{"compound": "CaCu2O3", "space_group": "Pmmn, No. 59", "system": "Pd substitutional on Cu, 1 in every 16 substituted", "method": "SevenNet-l3i5 (machine-learned potential)", "substitution energy [eV]": 0.52}
{"compound": "SrCaGe (10-10) surface", "space_group": "P-62m, No. 189", "system": "slab thickness = 13.9 Å", "method": "r2SCAN+D3(BJ)", "remark": "doubtful", "work function [eV]": 2.22}
{"compound": "Ti3Se", "space_group": "I-4, No. 82", "method": "SevenNet-l3i5 (machine-learned potential)", "volume [Å³/atom]": 16.4}
{"compound": "HfTiPdCu (110) surface", "space_group": "P4mm, No. 99", "system": "slab thickness = 9.1 Å", "method": "hybrid DFT (HSE06)", "work function [eV]": 4.25}
{"compound": "rock-salt PbPo", "system": "neutral O interstitial, 32-atom supercell", "method": "DFT (r2SCAN)", "largest shift of a host atom [Å]": 0.550}
{"compound": "Mo3S4", "space_group": "R-3, No. 148", "system": "Cr substitutional on Mo, 1 in every 12 substituted", "method": "DFT (r2SCAN)", "lattice constant a [Å]": 9.202, "lattice constant c [Å]": 10.90, "mean distance from the doped site to its 10 nearest neighbours [Å]": 2.582, "change in volume per atom [%]": -1.354}
{"compound": "Zn2SnGeP4", "space_group": "I-4", "system": "Cu substituting for Zn (site 2 of 2), 10% Cu", "method": "mBEEF", "calculated widest gap near the Fermi level [eV]": 1.381, "calculated gap between filled and empty levels [eV]": 0.000}
{"compound": "CaB2GeO6", "space_group": "R-3, No. 148", "system": "Bi substitutional on Ge, 1 in every 4 substituted", "method": "MS-PBEl", "remark": "doubtful: it includes the strain energy of another functional's geometry", "substitution energy [eV]": 3.32}
{"compound": "U2RhC2", "space_group": "I4/mmm, No. 139", "method": "BEEF-vdW", "density of states within about 0.4 eV of the Fermi level [states/eV per atom]": 1.460, "spin polarisation near the Fermi level [%]": 65.65, "largest spin moment on one atom [μB]": 1.223}
{"compound": "Ga2Al5P4As3", "space_group": "R3m, No. 160", "system": "neutral Al vacancy (site 1 of 5), 42-atom host supercell, chemical potentials taken from the elemental phases", "method": "MACE-MPA-0 (machine-learned potential)", "formation energy [eV]": 4.06}
{"compound": "In2Ga2Se3Te", "space_group": "P1, No. 1", "system": "Ge substitutional on Ga (next to 1 Ga and 3 Se), 1 in every 8 substituted", "method": "HSE06+D3(BJ)", "calculated widest gap near the Fermi level [eV]": 0.614, "calculated gap between filled and empty levels [eV]": 0.000}
{"compound": "CuCd2InS4", "space_group": "Fmm2", "method": "SevenNet-l3i5 (machine-learned potential)", "volume [Å³/atom]": 24.0}
{"compound": "MnRh5Cu2", "space_group": "I4/mmm, No. 139", "method": "PET-OMat-S (machine-learned potential)", "shear modulus (Hill average) [GPa]": 91.79, "Young's modulus (Hill average) [GPa]": 233.8, "elastic constant C11 [GPa]": 262.5, "elastic constant C12 [GPa]": 114.2, "elastic constant C13 [GPa]": 142.3, "elastic constant C33 [GPa]": 226.1}
{"compound": "FrRhF6 (11-20) surface", "space_group": "R-3, No. 148", "system": "slab thickness = 4.0 Å", "method": "DFT (r2SCAN)", "magnetic moment [μB/atom]": 0.25}
{"compound": "BeSnPBi", "space_group": "Cc, No. 9", "method": "TPSS", "density of states within about 0.4 eV of the Fermi level [states/eV per atom]": 0.061}
{"compound": "Mo3VS6Se2", "space_group": "Imm2", "system": "As substituting for Se, 1 in 4", "method": "r2SCAN+D3(BJ)-ATM", "substitution energy [eV]": 1.66}